| Formula | System | Method | Ga-N distance (bond to the leaving group) [Å] | Magnitude of the imaginary frequency [cm-1] | Ga-F distance (forming bond) [Å] | Angle between the forming bond and the bond to the leaving group [degrees] |
|---|---|---|---|---|---|---|
| second transition state (TS2) on the pathway in which HF2⁻ attacks Ga(OH)2(H2O)-NHGa(OH)2(H2O) (a cluster representing GaN) in water and breaks its Ga–N bond | 3 further explicit waters, etchant at 1 mol/L, a path on which the metal first binds the new group; at this point: Ga-F forms and 2 H transfers | B3LYP-D4/C-PCM | 1.960 | 106 | 2.547 | 80 |